{"formula": "CePtSi", "sg": "P6₃/mmc", "case": "keeping the CeNiSi lattice", "xc": "DFT (PBEsol)", "B0 [GPa]": 192}
{"formula": "Ca₂MnO₃", "sg": "Immm", "xc": "DFT (PBEsol)", "theoretical band gap [eV]": 1.52}
{"formula": "Pt₅Cu₃", "sg": "P4/mmm", "xc": "r2SCAN meta-GGA", "density ρ [g cm⁻³]": 17.38, "average distance from each atom to its closest neighbor [angstrom]": 2.641, "lattice parameter a [angstrom]": 2.740, "lattice constant c [angstrom]": 14.83, "avg. NN distance at the Pt site (12 neighbors) [angstrom]": 2.719}
{"formula": "BeHg3S4", "sg": "P-43m", "xc": "DFT (PBEsol)", "mean atomic volume [Å³/atom]": 22.1}
{"formula": "Sc₂RuPt", "sg": "Fm3̄m", "xc": "DFT (PBEsol)", "density of states N(E) averaged over approximately EF ± 0.2 eV [states/eV per atom]": 0.296, "Fermi velocity averaged over the Fermi surface [10⁵ m/s]": 5.295, "G_Hill [GPa]": 61.66, "modulus of elasticity (Hill average) [GPa]": 164.0, "single-crystal elastic constant C11 [GPa]": 228.8, "single-crystal elastic constant C12 [GPa]": 127.1}
{"formula": "Sr₂CuSb", "sg": "Fm3̄m", "case": "keeping the Sr₂AuSb lattice", "xc": "PET-OMat-S (machine-learned potential)", "longitudinal wave velocity of the polycrystalline aggregate [km/s]": 3.387, "transverse wave speed cT in a polycrystalline solid [km/s]": 1.945, "Debye temperature derived from elastic moduli [K]": 204.5}
{"formula": "TaNbMn2Ni4", "sg": "P4/mmm", "case": "+0.5% uniaxial strain along [001]", "xc": "r2SCAN meta-GGA", "lattice parameter a [angstrom]": 3.678, "lattice constant c [angstrom]": 7.534, "density ρ [g cm⁻³]": 10.07, "average distance from each atom to its closest neighbor [angstrom]": 2.601, "d_min(Ni–first shell) [angstrom]": 2.601, "d_max from Ni to its first coordination shell [angstrom]": 2.642}
{"formula": "SrCaTi₄O₁₀", "sg": "P1", "xc": "DFT (PBEsol)", "remark": "doubtful", "conduction-band effective mass [m0]": 1.26}
{"formula": "LaGdH₂I₄", "sg": "C2/m", "xc": "rVV10", "mean atomic volume [Å³/atom]": 28.8}
{"formula": "CaTiSeO6", "sg": "P312", "xc": "r2SCAN meta-GGA", "remark": "doubtful", "hole conductivity effective mass (directional harmonic mean) [m0]": 5.440}
{"formula": "Nb6FeAl2", "sg": "P-62m", "xc": "r2SCAN+rVV10", "formation energy from the elements [eV/atom]": -0.13}
{"formula": "SrMnGa3", "sg": "Pm-3m", "xc": "HSE06 hybrid DFT", "mean atomic volume [Å³/atom]": 22.3}
{"formula": "MgIrNiIn", "sg": "F4̄3m", "xc": "DFT (PBEsol)", "B0 [GPa]": 151}
{"formula": "Cu₂GeO₃", "sg": "Imm2", "xc": "HSE06 hybrid DFT", "remark": "doubtful: it relaxed to a cell whose proportions differ from the given one's by over 8%", "mean atomic volume [Å³/atom]": 12.4}
{"formula": "PtZn₈", "sg": "I4/mmm", "xc": "optPBE-vdW", "mean atomic volume [Å³/atom]": 15.0}
{"formula": "Mg₅ZnSTe₅", "sg": "P3m1", "xc": "PET-OMat-S+D3(BJ) (machine-learned potential)", "formation energy from the elements [eV/atom]": -0.82}
{"formula": "CdHgZn₂S₄", "sg": "P1", "xc": "HSE06 hybrid DFT", "density ρ [g cm⁻³]": 5.229, "average distance from each atom to its closest neighbor [angstrom]": 2.400, "lattice parameter a [angstrom]": 6.929, "cell length b [angstrom]": 6.944, "lattice constant c [angstrom]": 8.012}
{"formula": "C22F14", "sg": "C2/m", "xc": "r2SCAN+D3(BJ)", "remark": "doubtful", "conduction-band effective mass [m0]": 1.40}
{"formula": "CdCo₂AsP", "sg": "I4mm", "xc": "AM05", "total magnetic moment per atom [μB/atom]": 0.05}
{"formula": "Nb15Mo", "sg": "Cmmm", "xc": "r2SCAN meta-GGA", "lattice parameter a [angstrom]": 6.588, "cell length b [angstrom]": 9.266, "lattice constant c [angstrom]": 9.329, "density ρ [g cm⁻³]": 8.686, "average distance from each atom to its closest neighbor [angstrom]": 2.826}
{"formula": "NaLiHfF6", "sg": "P312", "xc": "HSE06 hybrid DFT", "theoretical direct band gap [eV]": 10.13}
{"formula": "CsRbSb₂O₅", "sg": "P1", "case": "keeping the CsRbBi₂O₅ lattice", "xc": "WC", "conduction-band effective mass [m0]": 1.46}
{"formula": "TaAl", "sg": "Pm3̄m", "xc": "RPA@PBEsol", "remark": "doubtful: it includes the strain energy of another functional's geometry", "formation energy from the elements [eV/atom]": 0.09, "experiment": "TaAl (phase not stated): formation enthalpy -19.2 kcal/mol (298 K)"}
{"formula": "tungsten silicide (WSi₂)", "sg": "Pnma", "xc": "r2SCAN meta-GGA", "formation energy from the elements [eV/atom]": -0.31, "experiment": "WSi2 (tetragonal, I4/mmm): formation enthalpy -91.5 kJ/mol"}